| Formula | Space group | System | Functional | Remark | Result |
|---|---|---|---|---|---|
| Bi4Se2S | R-3m | at 1.5 GPa | rVV10 | - | volume 29.9 Å³ per atom |
| Ti3Se2S4 | C2/m | at 4 GPa | HSE06+D3(BJ) | - | density of states within about 0.2 eV of the Fermi level 0.089 states/eV per atom |
| MoPtCu | P-6m2 | - | SCAN+rVV10 | - | theoretical band gap 0.00 eV |
| CaCu2SiAs | I4mm | - | PBEsol | - | bulk modulus 94 GPa |
| Cd₄Hg₂STe₅ | P3m1 | +1% biaxial strain in the (0001) plane | r²SCAN | - | volume 34.0 Å³ per atom |
| barium platinate | Cmcm | - | LDA | doubtful: it includes the strain energy of another functional's geometry | energy of formation -1.76 eV per atom |
| InB₃N₄ | P-43m | - | LDA | - | theoretical smallest direct gap 3.381 eV |
| Cs2RbIr3S6 | Cm | - | WC | doubtful: it includes the strain energy of another functional's geometry | energy of mixing from CsIrS2 and RbIrS2 in the R3m structure 3.222 meV/atom |
| Y3CuSnSe7 | P63 | on the lattice of La3CuSnSe7 | HSE06 | - | mean distance to the nearest neighbour 2.578 Å; mean distance from the Y site to its 9 nearest neighbours 3.186 Å |
| KRbIn₂As₂O | Cm | +2.25% shear strain between [010] and [100] | PET-MAD-S 1.6 (machine-learned potential) | without LO-TO splitting | top optical phonon 583 cm⁻¹ |
| K₂Bi₂O₂SSe | P4mm | - | r²SCAN | - | mean electron mass 0.26 electron masses |
| K2HSeI | P21/m | - | r2SCAN+D3(BJ) | doubtful: it includes the strain energy of another functional's geometry | energy of formation -1.26 eV per atom |